DFT results

According to MACE-MPA-0 (machine-learned potential), MnFe2CoGe2 (P3m1) has a volume of 12 Å³ per atom.